{"formula": "tetragonal Al2 Bi1 La1 O6", "sg": "P4₂/mcm, #132", "xc": "PBEsol+D3", "electron effective mass m* [m₀]": 0.45}
{"formula": "monoclinic Al3 Ga1 O8 Zn2", "sg": "Cm, #8", "case": "+0.8% biaxial strain in the (100) plane", "xc": "LDA", "electron effective mass m* [m₀]": 0.30}